r2SCAN, with independent particles predicts that V2C in P42/mnm has an imaginary refractive index k of the film at 365 nm of 2.64 and a film RI at 365 nm of 2.67. r2SCAN, with independent particles predicts that Mo$_{2}$AlGe$_{3}$ (molybdenum aluminum germanide) in #5 has an imaginary refractive index k of the film at 365 nm of 2.29 and a film RI at 365 nm of 4.18.